We ran DFT (r2SCAN) on Co substituting for Ni at the (111) twin boundary in MnP-type NiSi (0.88 solute atoms per nm²) (remark: not checked against measurements; the solute's site lies off the boundary plane) and found that its segregation energy at the most favorable site relative to the corresponding bulk NiSi site, negative if segregating is 0.05 eV.